First-principles data

[HSE06 on r2SCAN geometries] non-crystalline In-Ga oxide of metal composition In:Ga = 1:2, O atom (neighbours Ga at 1.87 Å (which has 4 O), Ga at 1.89 Å (3 O), Ga at 1.92 Å (5 O); 3.05 Å from the defect) at an O vacancy with one H 2.5 Å away (charge 0; as H on metal; the missing O was bonded to 1 In and 3 Ga; the metals nearest to the vacant site are Ga at 1.8 Å, Ga at 2.0 Å, Ga at 2.3 Å, In at 2.6 Å and Ga at 3.2 Å) (remark: not checked against measurements; a learned potential made the glass; this form is never the stable one in HSE06): A_iso(¹⁷O) = -42.1 MHz, smallest-magnitude principal value of the ¹⁷O hyperfine tensor = -33.6 MHz, principal ¹⁷O HFCC (middle in magnitude) = -34.0 MHz, oxygen-17 principal hyperfine parameter A of largest magnitude = -58.7 MHz
[HSE06 on r2SCAN geometries] a-In–Ga–Zn–O with cation ratio In:Ga:Zn = 3:2:1, In atom (bonded to 4 O; to 5 O without the defect; 2.33 Å from the defect) at an O vacancy holding two H (charge +2; as one H on metal and a hydroxyl; the missing O was bonded to 1 In, 1 Ga and 1 Zn; nearest metals Zn at 1.9 Å, Ga at 1.9 Å, In at 2.3 Å, Ga at 3.3 Å and In at 3.7 Å) (remark: such values missed their lab check, which had only other elements; a learned potential made the glass): indium-115 quadrupolar coupling C_Q = -221 MHz
[r2SCAN meta-GGA] monoclinic hafnium oxide (P21/c, no. 14), (F_{O} + Ba_{Hf}) complex, O site type: 3 × Hf at mean 2.08 Å, spin polarization 1 μB at q = +2 and 0 μB at q = +1 (remark: one charge would lose its carrier to a band): mass-weighted atomic displacement between the relaxed +2 and +1 charge states = 3.19 amu^½ Å, maximum ionic displacement between the +2 and +1 charge states = 0.18 Å
[DD-r2SCAN] 4H-SiC (P63mc), Mg on Si's site next to interstitial O, in its lowest form at each charge (remark: not checked against measurements): relaxation volume in charge state 0 = 15.8 Å3, formation energy sensitivity to equibiaxial tensile strain in the (001) plane for the defect with charge 0, ∂E_form/∂ε = -342 meV/%, rate of change of the formation energy with uniaxial-stress tensile strain along [100], q = 0, lowest value over orientations = -142 meV/%, strain sensitivity of the defect formation energy under [100] uniaxial tensile stress, signed maximum over orientations (q = 0) = -124 meV/%